Calculated properties

crystal	symmetry	functional	RPA energy relative to the other polymorph [meV per atom]
Sr3MgO4	Amm2, no. 38	the RPA on two polymorphs (on r2SCAN's orbitals)	6
rocksalt MgSe	Fm-3m, no. 225	the RPA on two polymorphs (on r2SCAN's orbitals)	-7